DFT results

Calculations on BaBr2O6 (C2/c, No. 15) with vdW-DF-cx yield a theoretical widest gap near the Fermi level of 4.463 eV and a theoretical gap between filled and empty levels of 4.463 eV.

With HSE06 hybrid DFT, we obtain for O6PtSr3Zn (R-3c, No. 167) a theoretical widest gap near the Fermi level of 4.391 eV and a theoretical gap between filled and empty levels of 4.391 eV.

With AK13, we obtain for the neutral Ca_i defect in Ca8N4Se (I-4m2, No. 119) (26-atom cell) a theoretical widest gap near the Fermi level of 0.280 eV and a theoretical gap between filled and empty levels of 0.000 eV.

Calculations on ilmenite-type ZnSiO3 (R-3) with HSE06 hybrid DFT yield a theoretical widest gap near the Fermi level of 5.955 eV and a theoretical gap between filled and empty levels of 5.955 eV.

With HSE06 hybrid DFT, we obtain for Sn substituting for Lu in fergusonite LuNbO4 (C2/c) (1 in 4) (remark: doubtful: a missing or small moment may come from starting with too little spin, or none) a theoretical widest gap near the Fermi level of 3.097 eV and a theoretical gap between filled and empty levels of 0.000 eV.

Calculations on the neutral v_Zn defect (site 6 of 7) in HgS7TeZn7 (Pm, No. 6) (32-atom cell) with DFT-LDA yield a theoretical widest gap near the Fermi level of 0.710 eV and a theoretical gap between filled and empty levels of 0.000 eV.

Calculations on indium orthovanadate-I with revTPSS yield a theoretical widest gap near the Fermi level of 3.226 eV and a theoretical gap between filled and empty levels of 3.226 eV.

Calculations on the S_O defect (site 2 of 2) in MgSeO3 (magnesium selenite) (Pnma, No. 62) (1 in 24) with revTPSS yield a theoretical widest gap near the Fermi level of 3.648 eV and a theoretical gap between filled and empty levels of 3.648 eV.